First-principles data

Crystal; Method; Remark; ΔEr (each adsorbed species calculated separately) [eV]
reaction SiHN(CH3)2* → SiN(CH3)2* + H* on Si-terminated ZrSi2(021) (axes c < a < b); RPBE//rev-vdW-DF2; not checked against measurements; -0.68